Simulation summary

hybrid DFT (HSE06) gives Y5ScSb6 (C2/m) a theoretical band gap of 0.00 eV. DFT (r2SCAN) predicts that BaLaSi2 (Cmcm) has a stiffness matrix element C44 of 24.9 GPa, a stiffness matrix element C55 of 53.6 GPa and a stiffness matrix element C66 of 32.4 GPa. DFT (r2SCAN) gives tetragonal Ca2Pt3Si4Ti (No. 115) a L* (CIELAB colour) of 82, an a* of -5, a b* value of 10 and a C* of 11. DFT (r2SCAN) predicts that orthorhombic Al3Au3La (No. 59) has a bare intraband plasma frequency ħω_p of 4.36 eV, a smallest principal Drude plasma energy ħω_p of 3.61 eV, a lowest volume plasmon energy E_p of 13.36 eV, a plasmonic figure of merit −ε′/ε″ at 633 nm of 0.20, a solar absorptance of an opaque sample of 38 % and a luminous transmittance T_lum for a 10 nm thin film of 29 %. r2SCAN+rVV10 predicts that monoclinic Mn2Se6V (No. 12) has a log-log slope of magnetic moment versus volume of 0.25 and a bulk modulus under hydrostatic loading of 30.9 GPa. r2SCAN+rVV10 predicts that Dy4Te3S4 (C2/m) has a B/G of 2.06, a v_l of 3.88 km/s, a transverse speed of sound of 2.11 km/s, an average sound velocity of 2.35 km/s, a Θ_D of 232 K and a minimal lattice thermal conductivity (k_min) of 0.50 W m⁻¹ K⁻¹. r2SCAN+rVV10 gives monoclinic AsSbSr3 (No. 14) a stiffness matrix element C46 of 2.5 GPa. r2SCAN+rVV10 predicts that monoclinic Br6LiRe (No. 12) has a ρλ along the worst axis of 190 ×10⁻¹⁶ Ω m² and a spin polarization of the current of 100 %. r2SCAN+rVV10 shifted to the HSE06 gap gives β-InSe a theoretical absorption edge offset above E_g of 0.10 eV, a threshold energy for direct absorption of 10 per micrometer of 3.13 eV, a direct contribution to the absorption coefficient at 589 nm of 2.6 per μm and a photovoltaic efficiency limit of a 0.5 μm film from direct optical transitions of 27.7 %. r2SCAN+U gives monoclinic LaO6SrTi2 (No. 7) an effective density of states in the valence band at room temperature of 2.2e+20 per cm³ and a VB1–VB2 splitting in the spin channel of the VBM of 0.00 eV. DFT (r2SCAN) predicts that orthorhombic AcCl4La3O4 (No. 25) has a hole effective mass along the a axis of 2.1 m_0, a m_h* along b of 2.2 m_0 and a hole mass parallel to the c-axis of 4.0 m_0. DFT (r2SCAN) gives NiRu4Ir4 (I4/mmm) a ρλ along the worst axis of 9.91 ×10⁻¹⁶ Ω m².